DFT results

crystal  symmetry  system  method  remark  result  experiment
CaO  -  -  r²SCAN  -  optical dielectric constant calculated with r2SCAN 3.52  electronic permittivity 3.3 (rock-salt)
RuCa<sub>4</sub>N<sub>4</sub>  P-1  (01-1) face  r²SCAN  -  E<sub>vac</sub> − E<sub>F</sub> 2.69 eV  -
GdTeBr  Pmmn  -  r²SCAN  -  formation energy -1.85 eV per atom  -
Ca3Fe2Si4O14  C2/c  -  r²SCAN+U  -  net magnetic moment μ 0.00 μB/atom  -
AlZn<sub>4</sub>  R-3m  (0001) face  r²SCAN  -  E<sub>vac</sub> − E<sub>F</sub> 4.37 eV  -
BiLa<sub>3</sub>O<sub>6</sub>  R-3  -  HSE06, of the electrons alone, at long wavelengths  -  refractive index 2.054; birefringence magnitude 0.042  -
NbMnPd6  P4/mmm  -  r²SCAN  -  shear modulus G 72 GPa; Young's modulus (Y) 190 GPa  -
tr6-CaGe<sub>2</sub>  -  (10-14) face  r²SCAN+rVV10  -  E<sub>vac</sub> − E<sub>F</sub> 4.00 eV  -
Zn<sub>16</sub>AgY<sub>2</sub>  R3m  (01-11) face  r²SCAN  -  γ<sub>surf</sub> 1.25 J/m2  -
Zn<sub>2</sub>Au<sub>4</sub>Ag<sub>5</sub>  P2/m  (101) face  r²SCAN  -  E<sub>vac</sub> − E<sub>F</sub> 4.60 eV  -
Al<sub>2</sub>GaAg<sub>8</sub>  C2/m  (112) face  r²SCAN  -  E<sub>vac</sub> − E<sub>F</sub> 4.59 eV  -
ZnSb<sub>4</sub>N<sub>6</sub>H<sub>18</sub>S<sub>7</sub>  P-1  -  G0W0 from r²SCAN  -  calculated QP gap at the G0W0 level 2.92 eV  -
Ti<sub>2</sub>PbO<sub>5</sub>  Pmmn  -  HSE06  -  calculated direct band gap 3.98 eV  -
TiAs  P6<sub>3</sub>/mmc  (10-10) face  r²SCAN  -  E<sub>vac</sub> − E<sub>F</sub> 4.38 eV  -
Ni<sub>4</sub>Co<sub>3</sub>Hf<sub>2</sub>  C2/m  temperature: 1600  PET-OMat  -  max(α<sub>a</sub>, α<sub>b</sub>, α<sub>c</sub>) − min(α<sub>a</sub>, α<sub>b</sub>, α<sub>c</sub>) for 300–1600 K (MD, universal ML potential) 14.9 ppm/°C  -
Ti<sub>2</sub>ScN<sub>3</sub>  Immm  isolated Cu impurity  r²SCAN  -  solution energy of Cu 1.80 eV; Cu dissolution enthalpy under solute-saturated conditions 1.80 eV; lattice volume change per dissolved copper atom 1.5 Å³; enthalpy of solution at saturation relative to that from the pure element 0.00 eV  -
TcTi<sub>2</sub>Si<sub>6</sub>  C222  (001) face, slab: large  the study of adsorption in BEEF-vdW (on RPBE's structures)  -  standard deviation of the sulfur adsorption energy over the BEEF-vdW ensemble 0.14 eV  -
TcBi<sub>7</sub>Sb<sub>24</sub>Se<sub>48</sub>  P1  -  r²SCAN+rVV10  -  maximum atomic magnetic moment μ<sub>max</sub> 2.59 Bohr magnetons; saturation magnetisation μ_0M_s 0.00 T; energy advantage of parallel spin alignment over the best alternative arrangement -4 meV per magnetic atom  -
Sn<sub>4</sub>Ga<sub>8</sub>Mg<sub>4</sub>AsN<sub>15</sub>  Cm  (20-1) face  r²SCAN  may be polar  γ<sub>surf</sub> 1.54 J/m2  -
YPdZn  Pnma  neutral Zn vacancy  r²SCAN  -  total magnetic moment change ΔM upon vacancy formation 0.00 Bohr magnetons  -
Ba8Cr7AsF40  P1  -  r²SCAN+U  the magnetic order is undecided  net magnetic moment μ 0.05 μB/atom  -
ZrGa  Fm-3m  -  r²SCAN  -  net magnetic moment μ 0.00 μB/atom  -
Sc<sub>5</sub>CN<sub>4</sub>  I4/m  -  r²SCAN+rVV10  -  bulk modulus 204 GPa  -
GeSi<sub>26</sub>C<sub>27</sub>  F-43m  (111) face  r²SCAN  may be polar  γ<sub>surf</sub> 3.98 J/m2  -